Q: What does DFT-PBEsol give for Mn_Nb in orthorhombic NbW2Ge2Si4 (space group Fmm2) (site fraction 1/4)?
A: The ΔE_sub is 1.04 eV.

Q: What does DFT-r2SCAN give for Cd_In in monoclinic Ag2InSe2S (space group Cc) (site fraction 1/6)?
A: The ΔE_sub is 0.99 eV.

Q: What does MACE-MPA-0 (machine-learned potential) give for Hf_Zr (site 1 of 2) in rhombohedral Zr2WTi2C5 (space group R3m) (site fraction 1/8)?
A: The ΔE_sub is -0.42 eV.

Task: estimate the DFT (LDA) result for Al_Ta (site 1 of 2) in 4Hb-TaS2 (site fraction 1/12) (remark: doubtful: it includes the strain energy of another functional's geometry).
Answer: ΔE_sub 1.09 eV

Task: estimate the DFT-PBEsol result for Ru_Rh in rhombohedral Sc4RhNi2Zn (space group R-3m) (site fraction 1/4).
Answer: ΔE_sub 0.69 eV

Q: What does DFT-PBEsol give for Zn_Na in rhombohedral NaAg2BiBr6 (space group R3) (site fraction 1/4)?
A: The ΔE_sub is 2.89 eV.

Q: What does r2SCAN+rVV10 give for Pb_In in monoclinic InSbF6 (space group C2/m) (site fraction 1/4) (remark: doubtful: the cells may differ in a second way, such as a distortion that only some of them made, so their differences needn't come from the stated change)?
A: The ΔE_sub is 1.84 eV.

Q: What does optB88-vdW give for P_Sb in cubic La3Au3Sb4 (space group I-43d) (site fraction 1/16) (remark: doubtful: it includes the strain energy of another functional's geometry)?
A: The ΔE_sub is 0.44 eV.

Task: estimate the AM05 result for Ga_Ge (next to 2 Ge and 6 Sc) in orthorhombic ScGe2 (space group Cmcm) (site fraction 1/36) (remark: doubtful: it includes the strain energy of another functional's geometry).
Answer: ΔE_sub 0.43 eV

Q: What does SevenNet-l3i5 (machine-learned potential) give for Pb_Rh in cubic Ca2Rh (space group Fm-3m) (site fraction 1/16)?
A: The ΔE_sub is -0.28 eV.

Task: estimate the PET-MAD-S 1.6 (machine-learned potential) result for K_Sr in trigonal Ba3Sr2In4 (space group P-3m1) (site fraction 1/8).
Answer: ΔE_sub 0.80 eV

Q: What does rVV10 give for P_Se (site 2 of 2) in rhombohedral Pt3Se4 (space group R-3m) (site fraction 1/16)?
A: The ΔE_sub is -0.08 eV.

Q: What does DFT-r2SCAN give for Mo_Zn (site 3 of 3) in α-Zn3P2 (site fraction 1/24)?
A: The ΔE_sub is 2.11 eV.

Q: What does DFT-HSE06 give for Pb_Ta in trigonal TaSi2 (space group P3212) (site fraction 1/9) (remark: doubtful: it includes the strain energy of another functional's geometry)?
A: The ΔE_sub is 6.83 eV.

Task: estimate the DFT-HSE06 result for C substituting for O (next to 4 La) in La2Zr2O7 (space group Fd-3m) (1 in 28) (remark: doubtful: the run may have ended in a false, metastable or unconverged electronic or spin state).
Answer: ΔE_sub 10.29 eV

Q: What does DFT-r2SCAN give for Sn_Si in tetragonal HfNi4Si2 (space group P42/mnm) (site fraction 1/8)?
A: The ΔE_sub is 2.09 eV.

Q: What does DFT-PBEsol give for As_Si (site 5 of 5) in monoclinic Si5C7 (space group Pm) (site fraction 1/20)?
A: The ΔE_sub is 2.18 eV.

Task: estimate the OFR2 result for Cl_Br (site 1 of 2) in rhombohedral CsYIn2Br6 (space group R3) (site fraction 1/18) (remark: doubtful: it includes the strain energy of another functional's geometry).
Answer: ΔE_sub -0.26 eV

Task: estimate the r2SCAN+SOC result for Sn substituting for Si (site 4 of 4) in WSi4C5 (space group R3m) (1 in 16) (remark: doubtful: it includes the strain energy of another functional's geometry).
Answer: ΔE_sub 2.97 eV

Task: estimate the DFT-PBEsol result for W_Zn in wurtzite ZnSe (site fraction 1/18).
Answer: ΔE_sub 5.08 eV

Task: estimate the DFT-HSE06 result for Ge substituting for Ga (9-fold site) in Mg2Ga (space group P31c) (1 in 18) (remark: doubtful: it includes the strain energy of another functional's geometry).
Answer: ΔE_sub -0.08 eV

Task: estimate the DFT (LDA) result for Ge_As in monoclinic AsSBr (space group P21/m) (site fraction 1/8) (remark: doubtful: it includes the strain energy of another functional's geometry).
Answer: ΔE_sub 0.10 eV

Task: estimate the OFR2 result for Sc_Nb in hexagonal NbAu2 (space group P6/mmm) (site fraction 1/9) (remark: doubtful: it includes the strain energy of another functional's geometry).
Answer: ΔE_sub -1.70 eV

Task: estimate the PET-OMat-S (machine-learned potential) result for Cd_Au in cubic BaAuGe (space group P213) (site fraction 1/8).
Answer: ΔE_sub 0.80 eV